Calculated properties

- Al₃CuNi [P3m1], (112̄0) surface, film 4.1 angstroms in thickness: LDA DOS near EF (about ±0.2 eV) 0.477 states/eV per atom